Computed values

Within r2SCAN meta-GGA, Al_{La} in hexagonal lanthanum(III) oxide (P-3m1) (charge 0, C3 but nearly C3v symmetry, local vibrational mode: the 3rd highest of 3, mainly a stretch of O-Al) is found to have a fraction of the mode's kinetic energy localized on the defect's Al atom of 0.31, a mode kinetic energy fraction on O at 1.81 Å from the defect's Al of 0.21, a fraction of the mode's kinetic energy on an O atom 1.80 Å from the defect's Al (larger fraction of 2 such atoms) of 0.12, a fraction of the mode's kinetic energy on an O atom 1.80 Å from the defect's Al (smaller fraction of 2 such atoms) of 0.11, a mode kinetic energy fraction on O at 1.79 Å from the defect's Al of 0.10 and an angle of the mode eigenvector to the crystallographic c axis at the defect's aluminum atom of 2 °.
KC8 (Fddd) (r2SCAN structure, axes a < b < c) was studied in LAK + Boltzmann transport with a constant relaxation time (remark: the same calculation in r2SCAN missed its lab check on Hall coefficients for a constant mean free path; a component's sign depends on the scattering that is assumed; so anisotropic that a polycrystal's value can lie far from the mean), where its 295 K ordinary Hall coeff. (low field, B along a, − for electrons, + for holes) equals -5.22 ×10⁻¹⁰ m³/C, its low-field ordinary Hall constant at 295 K for a field applied along the b direction (positive if hole-like) equals 3.47 ×10⁻¹⁰ m³/C, its weak-field ordinary Hall constant at 295 K for a c-axis field (positive if hole-like) equals 2.21 ×10⁻¹⁰ m³/C and its direction-averaged initial slope dρ_H/dB of the ordinary Hall resistivity at 295 K (negative if electron-like) equals 0.152 ×10⁻¹⁰ m³/C.